Simulation summary

| Formula | Space group | Case | Functional | Remark | Result |
|---|---|---|---|---|---|
| tetragonal TiSrO$_3$ | No. 140 | Mo replacing Ti, net spin 0 μB at charge +2 and 1 μB at charge +1 | DD-r²SCAN + one-dimensional multiphonon theory with HSE06 coupling | the carrier changes its orbital on the way; depends on the cell's size; may include a distortion of the host itself; from an extrapolated curve; such values missed their lab check badly, and real capture can be far faster | direct multiphonon electron capture cross-section at 300 K, charge state +2 3.6e-14 cm² |
| 4H-SiC | No. 186 | complex formed by Mg replacing Si and a C interstitial, on the quasi-cubic site of Si, net spin 1 μB at charge -1 and 0 μB at charge -2 | r²SCAN + one-dimensional multiphonon theory with HSE06 coupling | from an extrapolated curve; other routes probably dominate; such values missed their lab check badly, and real capture can be far faster | hole capture cross-section σ$_p$ at 300 K via direct multiphonon emission, defect charge q = -2 before capture 7.5e-24 cm² |